## GdNi2B2C (I4/mmm)
DFT-PBEsol results
spin-resolved plasma frequency (majority channel): 3.3 eV
N(E$_{F}$) for majority spin: 0.22 per eV per atom
majority-spin electron–phonon coupling constant λ: 0.44
spin-resolved λ$_{tr}$ for the majority channel: 0.48
plasma frequency of the minority-spin carriers: 3.1 eV
N(E$_{F}$) for minority spin: 0.33 per eV per atom

## SrBi6O4(PO4)4 (P-1), holes
HSE06 with spin–orbit coupling results
remark: The holes are so heavy that they may hop rather than move in bands, which the calculation assumes
S (300 K, doping 1e+18 cm⁻³): 723 μV K⁻¹
S (300 K, doping 1e+19 cm⁻³): 525 μV K⁻¹
S (300 K, doping 1e+20 cm⁻³): 328 μV K⁻¹
S (300 K, doping 1e+21 cm⁻³): 137 μV K⁻¹

## Sr$_{2}$ScAlO$_{5}$ (Cmc2$_{1}$), calculated at 300 K
DFT-r2SCAN results
cubic anharmonic force as a percentage of the harmonic force at classical thermal displacements: 17
four-phonon percentage of the total scattering rate of heat-carrying phonons: 6
100 × κ$_{C}$/(κ$_{P}$ + κ$_{C}$): 7

## Se$_{2}$S (C2), calculated at 600 K
r2SCAN+rVV10 results
cubic anharmonic force as a percentage of the harmonic force at classical thermal displacements: 27
four-phonon percentage of the total scattering rate of heat-carrying phonons: 20
100 × κ$_{C}$/(κ$_{P}$ + κ$_{C}$): 11

## GaCr$_{5}$Se$_{8}$ (F-43m), calculated at 300 K
DFT-r2SCAN results
median free path ℓ of the phonons that carry heat: 99 nm
median group velocity of heat-carrying phonons: 2.3 km s⁻¹
median relaxation time τ of the heat carriers: 35 ps

## La$_{5}$AgS$_{8}$ (I-4)
DFT-r2SCAN results
high-frequency relative permittivity: 7.36
vibrational part of the static dielectric constant: 20.8
optical index n: 2.71
birefringence magnitude: 0.018
reflectance R (hν < E$_{g}$): 0.213
high-frequency polarizability α$_{∞}$: 54.0 Å³ per formula unit

## hydrohalite (NaCl·2H$_{2}$O)
r2SCAN+rVV10 results
average phonon frequency of the Na atoms: 186 cm⁻¹
average phonon frequency of the O atoms: 359 cm⁻¹
average phonon frequency of the H atoms: 1651 cm⁻¹
average phonon frequency of the Cl atoms: 130 cm⁻¹

## MgHgSe$_{2}$ (Pmn2$_{1}$)
r2SCAN with spin–orbit coupling results
remark: The undoped crystal's own electrons and holes change the coefficient by 10 μV/K or more up to 10¹⁸ per cm³ at 900 K, and the second set's often at heavier doping and lower temperature too. Those values hang on the gap, and on giving electrons and holes the same relaxation time. r2SCAN usually makes a gap too narrow. HSE06 gives these bands a gap of 1.28 eV
600 K conductivity-to-relaxation-time ratio (undoped): 0.0010 ×10¹⁸ per Ω m s
900 K conductivity-to-relaxation-time ratio (undoped): 0.028 ×10¹⁸ per Ω m s

## ZrP2S7 (Fddd), at 600 K
r2SCAN+rVV10 results
50% thermal conductivity accumulation frequency at 100 nm grain size: 40 cm⁻¹
90% thermal conductivity accumulation frequency at 100 nm grain size: 132 cm⁻¹

## Pt$_{2}$Si$_{3}$ (P6$_{3}$/mmc)
DFT-r2SCAN results
frequency-pressure slope of the highest phonon mode: 3.6 cm-1/GPa
Grüneisen parameter of the highest-frequency mode: 1.83
min. Grüneisen γ (modes ≥ 50 cm-1): 1.6
bulk modulus: 179 GPa

## Ba$_{2}$MgSe$_{3}$ (Pnma)
r2SCAN and r2SCAN+rVV10 results
static dielectric constant: 11.1

## Ba$_{3}$As$_{4}$ (Fdd2)
r2SCAN+rVV10 and r2SCAN results
mean LO phonon frequency ω$_{LO}$: 17 meV